Simulation summary

According to r2SCAN meta-GGA, MgMoO [P4/nmm] (remark: the magnetic order is undecided) has a magnetic moment per atom of 0.02 μB per atom.

According to r²SCAN+U, triclinic BaHfNi₂O₆ [#1] has an atomic volume of 12.2 Å3/atom.

According to r2SCAN meta-GGA, orthorhombic Fe₂InZr₂ [#65] has a shear modulus μ of 48 GPa and an E of 125 GPa.

According to r²SCAN+rVV10, orthorhombic Cl₂F₄O₃ [#62] has an atomic volume of 14.7 Å3/atom.

According to r²SCAN+U+rVV10, monoclinic Cl₃FeOZn [#14] has a theoretical density of 3.01 g/cm3 and an energy relative to the most stable decomposition products of 78 meV atom⁻¹.

According to r2SCAN meta-GGA, LaMgTiN3 [Cmcm] has a heat of formation of -1.43 eV/atom.

At the r²SCAN+rVV10 level, monoclinic Au₃Mn₂Sb₃ [#12] shows an atomic volume of 21.4 Å3/atom.

At the r²SCAN+rVV10 level, trigonal LiS₄YZn₂ [#164] shows a theoretical density of 3.67 g/cm3, an energy relative to the most stable decomposition products of 74 meV atom⁻¹ and a cohesive energy of the solid of 4.19 eV/atom.

At the r²SCAN+rVV10 level, a (011̄2)-oriented rhombohedral MnRuTc₃V₃ surface [#166] shows a γ_surf of 3.46 J/m^2.

At the r²SCAN+U level, rhombohedral AlFeO₆Rh₂ [#146] shows an atomic volume of 10.0 Å3/atom.

According to r2SCAN meta-GGA, orthorhombic OZr₃ [#66] has a theoretical density of 6.72 g/cm3, a cohesive energy of the solid of 6.49 eV/atom and an electronic density of states at the Fermi level N(EF) of 0.579 per eV per atom.

According to r2SCAN meta-GGA, HgIn2GeAs4 [Pmn21] has a magnetic moment per atom of 0.00 μB per atom.

According to r2SCAN meta-GGA, tetragonal Ga₄MnRu₄Zr [#123] has a magnetic moment per atom of 0.00 μB per atom.

At the r²SCAN+rVV10 level, monoclinic AlBF₄S [#4] shows a magnetic moment per atom of 0.00 μB per atom.

According to r2SCAN meta-GGA, ScTh2PN2S [R3m] has a shear modulus μ of 62 GPa and an E of 158 GPa.

At the r2SCAN meta-GGA level, monoclinic CoMn₃ScZr [#8] shows a theoretical density of 6.47 g/cm3, an energy relative to the most stable decomposition products of 40 meV atom⁻¹, a cohesive energy of the solid of 4.19 eV/atom and an electronic density of states at the Fermi level N(EF) of 0.85 per eV per atom.